At the PBEsol ΔSCF on HSE06 geometries level, a Zn atom (bonded to 4 O at 1.86 to 2.02 Å; 2.0 Å from the defect's centre; 1.9 Å into the amorphous In3GaZn2O8 from the interface) at N on O's site with added H (charge +5; spin moment 1 μB; 1.8 Å into the amorphous In3GaZn2O8 from the interface) in a stack of amorphous In3GaZn2O8 capped with amorphous HfO2 (remark: atoms' shifts narrowly missed their lab check; one small model of the interface; includes a wider rearrangement of the stack; atoms move off their sites) shows an initial-state part of the Zn 2p shift (relative to the mean line inside the amorphous In3GaZn2O8 without the defect) of 0.97 eV and a final-state (screening) part of the Zn 2p shift (relative to the mean line inside the amorphous In3GaZn2O8 without the defect) of -0.09 eV.